Computed values

Q: What does rev-vdW-DF2 give for the Ru(CH2CHCHCH2)/Ru(10-11) adsorption system (remark: this method missed its lab check)?
A: The E_f [reference phases: Ru(s), CH4(g), H2(g)] is 3.00 eV.